{"formula": "W(110), with half a layer of O in threefold hollows (2×1)", "case": "surface W atom (bonded to O and 10 W, and to C of the adsorbate; 1.1 Å below the adsorbate-free surface's top heavy atom; one of 2 alike) beside reacted Mo(CO)6 (split into C5MoO5 (on O) and CO (on W)), coverage 0.88 per nm²", "xc": "RPBE ΔSCF on r2SCAN+rVV10 geometries", "remark": "its lab check passed, but had no case like this; other products may be lower", "W 4f7/2 BE (vs. EF, one-point calibration to experiment) [eV]": 31.48, "W 4f7/2 binding energy shift relative to the substrate peak [eV]": 0.09}